Computed values

(2×1)-reconstructed Ge(100) surface with each dimer atom capped by a single I, etch step (*Ge)2(*GeI)GeI + HCl(g) → (*Ge)2GeICl + *GeHI (HCl breaking the Ge-Ge dimer bond), 1.28 nm² cell by r²SCAN+rVV10 → r(Ge–Cl) (newly formed bond, product) 2.21 Å, r(Ge–H) (newly formed bond, product) 1.58 Å